DFT results

* NaTi8O13 in P1: r2SCAN+U electron DOS effective mass 6.3 mₑ, N_C (300 K) 3.9e+20 per cm³, energy offset of the next same-spin conduction band 0.08 eV, valence-band density-of-states effective mass 21 mₑ, effective density of states at the valence band edge at 300 K 2.5e+21 per cm³, ΔE to next VB (same spin) 0.11 eV